Computed values

| crystal | symmetry | system | functional | RPBE formation energy with respect to the mixture of competing phases [meV atom⁻¹] |
|---|---|---|---|---|
| Ba₁₀Au₃I₁₇ | P2₁/m, No. 11 | compare: mixture | RPBE against the same mixture relaxed again | 30 |
| Ta₃V₄Sn₃C₅ | R3m, No. 160 | compare: mixture | RPBE against the same mixture relaxed again | 110 |
| IrPd2Al2Bi | P4/nmm | compare: mixture | RPBE against the same mixture relaxed again | 36 |
| Os₃Ir₂ZnSi₄ | R-3m, No. 166 | compare: mixture | RPBE against the same mixture relaxed again | 89 |
| LaI₂Cl | Cmcm, No. 63 | compare: mixture | RPBE against the same mixture | 5 |
| InSnI4 | P1 | compare: mixture | RPBE against the same mixture relaxed again | 20 |
| ZnGa2GeAs4 | I-4 | compare: mixture | RPBE against the same mixture relaxed again | 8 |
| TlScO₃ | Ibca, No. 73 | compare: mixture | RPBE against the same mixture relaxed again | 61 |
| MgNi₂Ga | Fm-3m, No. 225 | compare: mixture | RPBE against the same mixture relaxed again | 45 |
| La5Ge3 | P63/mcm | compare: mixture | RPBE against the same mixture relaxed again | 24 |
| Sc6Rh8Hg3 | P4/mmm | compare: mixture | RPBE against the same mixture relaxed again | 49 |